First-principles data

* non-crystalline Ge–Si–Te (14 at.% Ge, 49 at.% Si and 37 at.% Te): r²SCAN+rVV10 (remark: a learned potential made the glass) mass density 4.206 g/cm3, Young's modulus E 44.3 GPa, mean number of nearest neighbours 3.28, average bond length d_avg 2.479 Å, ΔE_form 0.0986 eV/atom
* non-crystalline hafnium zirconium aluminum oxide (Zr/(Hf+Zr+Al) = 0.33, Al/(Hf+Zr+Al) = 0.24): r²SCAN+rVV10 (remark: a learned potential made the glass) mass density 6.882 g/cm3, Young's modulus E 140 GPa, avg. CN of cations 6.00, average bond length d_avg 2.056 Å, ΔE_form -3.58 eV/atom
* non-crystalline hafnium zirconium aluminum scandium oxide (Zr/(Hf+Zr+Al+Sc) = 0.25, Al/(Hf+Zr+Al+Sc) = 0.12, Sc/(Hf+Zr+Al+Sc) = 0.05): r²SCAN+rVV10 (remark: a learned potential made the glass) mass density 7.592 g/cm3, Young's modulus E 137 GPa, avg. CN of cations 6.15, average bond length d_avg 2.084 Å, ΔE_form -3.65 eV/atom
* amorphous As41S37Se22: r²SCAN+rVV10 (remark: a learned potential made the glass) mass density 3.641 g/cm3, Young's modulus E 14.9 GPa, mean number of nearest neighbours 2.41, average bond length d_avg 2.338 Å, ΔE_form -0.0551 eV/atom
* non-crystalline Ga–As–Sb–Se (7 at.% Ga, 16 at.% As, 18 at.% Sb and 59 at.% Se): r²SCAN (remark: a learned potential made the glass) zero-frequency dielectric constant 17.6
* amorphous In45Sn32Zn23 oxide: r²SCAN with HSE06's shift (remark: a learned potential made the glass) real part of the refractive index at 633 nm 2.128
* non-crystalline indium silicon gallium tungsten oxide (Si/(In+Si+Ga+W) = 0.21, Ga/(In+Si+Ga+W) = 0.11, W/(In+Si+Ga+W) = 0.07): r²SCAN (remark: a learned potential made the glass) zero-frequency dielectric constant 12.9
* non-crystalline germanium titanium zirconium niobium oxide (Ti/(Ge+Ti+Zr+Nb) = 0.22, Zr/(Ge+Ti+Zr+Nb) = 0.19, Nb/(Ge+Ti+Zr+Nb) = 0.06): r²SCAN (remark: a learned potential made the glass) zero-frequency dielectric constant 12.4
* non-crystalline silicon aluminum boron oxide (Al/(Si+Al+B) = 0.24, B/(Si+Al+B) = 0.1): r²SCAN (remark: a learned potential made the glass) zero-frequency dielectric constant 4.42
* non-crystalline silicon boron phosphorus oxide (B/(Si+B+P) = 0.35, P/(Si+B+P) = 0.11): r²SCAN (remark: a learned potential made the glass) zero-frequency dielectric constant 3.74
* non-crystalline titanium aluminum oxide (Al/(Ti+Al) = 0.4): r²SCAN with HSE06's shift (remark: a learned potential made the glass) theoretical optical band gap Eg from the Tauc plot 4.20 eV, real part of the refractive index at 633 nm 2.112
* a-Co–Fe–Zr (54 at.% Co, 31 at.% Fe and 15 at.% Zr): r²SCAN (remark: a learned potential made the glass) mass density 8.062 g/cm3, mean number of nearest neighbours 12.6, average bond length d_avg 2.643 Å, ΔE_form -0.0125 eV/atom
* non-crystalline aluminum hafnium silicon oxide (Hf/(Al+Hf+Si) = 0.07, Si/(Al+Hf+Si) = 0.07): r²SCAN+rVV10 (remark: a learned potential made the glass) mass density 3.734 g/cm3, Young's modulus E 153 GPa, avg. CN of cations 4.74, average bond length d_avg 1.832 Å, ΔE_form -3.24 eV/atom
* non-crystalline Si:H (24 at.% H, 2.285 g/cc): r²SCAN (remark: a learned potential made the glass) zero-frequency dielectric constant 15.6
* amorphous Ga80Sn10In5W5 oxide: r²SCAN+rVV10 (remark: a learned potential made the glass) mass density 5.643 g/cm3, Young's modulus E 115 GPa, avg. CN of cations 4.87, average bond length d_avg 1.931 Å, ΔE_form -1.98 eV/atom
* non-crystalline zinc aluminum tin oxide (Al/(Zn+Al+Sn) = 0.18, Sn/(Zn+Al+Sn) = 0.1): r²SCAN (remark: a learned potential made the glass) zero-frequency dielectric constant 12.4
* non-crystalline SiBON (30.4 at.% Si, 6.7 at.% B, 47.2 at.% O and 15.7 at.% N): r²SCAN (remark: a learned potential made the glass) zero-frequency dielectric constant 5.03
* amorphous Fe57B20W13Co10: r²SCAN (remark: a learned potential made the glass) mass density 9.594 g/cm3, mean number of nearest neighbours 12.2, average bond length d_avg 2.508 Å, ΔE_form 0.0919 eV/atom
* amorphous Hf63Al37 oxynitride with 47% N: r²SCAN with HSE06's shift (remark: a learned potential made the glass) theoretical optical band gap Eg from the Tauc plot 3.57 eV, real part of the refractive index at 633 nm 2.271
* amorphous Si78Sr16Na6 oxide: r²SCAN+rVV10 (remark: a learned potential made the glass) mass density 2.667 g/cm3, Young's modulus E 59.5 GPa, avg. CN of cations 4.44, average bond length d_avg 1.899 Å, ΔE_form -3.02 eV/atom
* non-crystalline tantalum titanium oxide (Ti/(Ta+Ti) = 0.5): r²SCAN (remark: a learned potential made the glass) zero-frequency dielectric constant 24.9
* non-crystalline Si:H (22 at.% H, 2.319 g/cc): r²SCAN (remark: a learned potential made the glass) zero-frequency dielectric constant 14.0
* non-crystalline SiAlZrBON (22.8 at.% Si, 10.4 at.% Al, 4.4 at.% Zr, 2.4 at.% B, 33 at.% O and 27 at.% N): r²SCAN (remark: a learned potential made the glass) zero-frequency dielectric constant 8.38
* amorphous Ge19S63Se18: r²SCAN+rVV10 (remark: a learned potential made the glass) mass density 2.887 g/cm3, Young's modulus E 12.4 GPa, mean number of nearest neighbours 2.38, average bond length d_avg 2.219 Å, ΔE_form -0.116 eV/atom